According to r2SCAN, orthorhombic Y3Co6Sn5 (space group Immm) has a max. atomic-sphere spin moment ms of 1.90 μ_B and an altermagnetic stabilisation energy, min E_other − min EAM of -104 meV per magnetic atom.
According to r2SCAN, hexagonal Hf3FeAl3Ge2 (space group P-62m) has a max. atomic-sphere spin moment ms of 0.89 μ_B.
At the r2SCAN+U level, monoclinic Rb2Cu2Si8O19 (space group P2_1/m) shows a max. atomic-sphere spin moment ms of 0.73 μ_B and an altermagnetic stabilisation energy, min E_other − min EAM of -8.5 meV per magnetic atom.
At the r2SCAN level, Ca2MnPt3Ga4 (space group P-4m2) shows a max. atomic-sphere spin moment ms of 3.82 μ_B.
According to r2SCAN+rVV10, trigonal SrMn2Sb2 (space group P-3m1) has a max. atomic-sphere spin moment ms of 4.24 μ_B.
At the r2SCAN level, BiGaCrO6 (space group P42nm) shows a max. atomic-sphere spin moment ms of 1.66 μ_B and an altermagnetic stabilisation energy, min E_other − min EAM of -5.1 meV per magnetic atom.
At the r2SCAN level, monoclinic Mo2Mn4Zn3C3 (space group C2/c) shows a max. atomic-sphere spin moment ms of 2.58 μ_B and an altermagnetic stabilisation energy, min E_other − min EAM of -6.2 meV per magnetic atom.
According to r2SCAN+U, CuHg(SeO3)2 (space group P21/c) has a max. atomic-sphere spin moment ms of 0.71 μ_B and an altermagnetic stabilisation energy, min E_other − min EAM of -3.1 meV per magnetic atom.
According to r2SCAN, monoclinic MnNi4Si (space group C2/m) has a max. atomic-sphere spin moment ms of 3.36 μ_B.
According to r2SCAN, orthorhombic FeAl3 (iron trialuminide) (space group Cmcm) has a max. atomic-sphere spin moment ms of 1.34 μ_B.
At the r2SCAN level, orthorhombic MnPd3Ag2 (space group Cmmm) shows a max. atomic-sphere spin moment ms of 4.17 μ_B.
At the r2SCAN level, tetragonal Y2CoIn8 (space group P4/mmm) shows a max. atomic-sphere spin moment ms of 0.53 μ_B.
At the r2SCAN level, tetragonal FeCo2Zn (space group P4/mmm) shows a max. atomic-sphere spin moment ms of 2.98 μ_B.
At the r2SCAN level, trigonal Sr3MgRh2O9 (space group P-3m1) shows a max. atomic-sphere spin moment ms of 0.88 μ_B.
According to r2SCAN+U, monoclinic AgCu3F6 (space group C2/m) has a max. atomic-sphere spin moment ms of 0.74 μ_B, a mean spin-splitting energy over the uppermost 1 eV of the occupied bands of 0.046 eV, a mean spin-splitting energy over the first 1 eV of the unoccupied bands of 0.020 eV and an altermagnetic stabilisation energy, min E_other − min EAM of -0.3 meV per magnetic atom.
At the r2SCAN level, Tc2O5 (space group C2/c) shows a max. atomic-sphere spin moment ms of 0.53 μ_B and an altermagnetic stabilisation energy, min E_other − min EAM of -4.4 meV per magnetic atom.
At the r2SCAN level, orthorhombic MgMnZrS4 (space group Imma) shows a max. atomic-sphere spin moment ms of 4.32 μ_B and an altermagnetic stabilisation energy, min E_other − min EAM of -9.7 meV per magnetic atom.
According to r2SCAN, tetragonal Li2LaNpO2Te2 (space group P4mm) has a max. atomic-sphere spin moment ms of 3.37 μ_B.
At the r2SCAN level, rhombohedral Gd3InO6 (space group R-3) shows a max. atomic-sphere spin moment ms of 6.84 μ_B.
At the r2SCAN level, monoclinic CoIr (space group C2/m) shows a max. atomic-sphere spin moment ms of 1.90 μ_B.
According to r2SCAN, tetragonal MgVRh2 (space group P4/mmm) has a max. atomic-sphere spin moment ms of 1.02 μ_B.
According to r2SCAN+U+rVV10, Cs2MnBr4Cl2 (space group I4/mmm) has a max. atomic-sphere spin moment ms of 3.38 μ_B.
At the r2SCAN+U level, trigonal Al2MoF9 (space group P-3m1) shows a max. atomic-sphere spin moment ms of 1.75 μ_B.
At the r2SCAN level, orthorhombic HfFeGa2 (space group Pnma) shows a max. atomic-sphere spin moment ms of 2.43 μ_B and an altermagnetic stabilisation energy, min E_other − min EAM of -8.2 meV per magnetic atom.
At the r2SCAN level, tetragonal VCu5Zn4 (space group P4/mmm) shows a max. atomic-sphere spin moment ms of 1.72 μ_B.
According to r2SCAN, trigonal Cm2O2Se (space group P-3m1) has a max. atomic-sphere spin moment ms of 6.37 μ_B.
At the r2SCAN+U level, cubic AgCu3Pd4O12 (space group Im-3) shows a max. atomic-sphere spin moment ms of 0.43 μ_B.
According to r2SCAN, orthorhombic CrFeP2 (space group Pmc2_1) has a max. atomic-sphere spin moment ms of 1.58 μ_B and an altermagnetic stabilisation energy, min E_other − min EAM of -91 meV per magnetic atom.
At the r2SCAN+U level, monoclinic Ba2PtNpO6 (space group C2/m) shows a max. atomic-sphere spin moment ms of 1.03 μ_B.
According to r2SCAN, V4MnRu (space group P4/mmm) has a max. atomic-sphere spin moment ms of 2.29 μ_B.
At the r2SCAN level, monoclinic MnAu4Zn (space group C2/m) shows a max. atomic-sphere spin moment ms of 4.15 μ_B.
According to r2SCAN+U, monoclinic CrPO2 (space group P2/c) has a max. atomic-sphere spin moment ms of 2.39 μ_B.